Calculated properties

Crystal; Case; Functional; Remark; Oxygen-17 quadrupolar coupling C_Q [MHz]; Electric field gradient asymmetry parameter
amorphous InGaZnO₄; "O atom (bonded to 2 Ga; to 2 Ga and 1 Zn without the defect; 1.84 Å from the defect) at interstitial H (charge +1; as a hydroxyl; nearest metals In at 2.5 Å, In at 2.7 Å, Ga at 2.7 Å, Ga at 2.9 Å and In at 3.1 Å)"; DFT (r2SCAN); "such values missed their lab check; a learned potential made the glass"; -6.28; 0.50